When the B_C–N_C pair in 3C-SiC (3C polytype, charge +1, spin 1/2, about Cs symmetry, nucleus: Si with 3 C at 1.89 Å and 1 B at 1.94 Å, 1.94 Å from the atom with the most spin) is calculated with r2SCAN on HSE06 geometries, the atomic spin population (Voronoi partitioning) is -0.001 electrons.
When the F_O–La_Hf pair in polar orthorhombic HfO2 in No. 29 (charge -1, spin 1/2, on the O site with 3 Hf at a mean 2.10 Å, about C1 symmetry, nucleus: Hf with 7 O at 2.05 to 2.25 Å, 3.14 Å from the atom with the most spin) is calculated with PBEsol on HSE06 geometries (remark: this charge is never the stable one; the electron may be partly the host's own), the atomic spin population (Voronoi partitioning) is 0.201 electrons.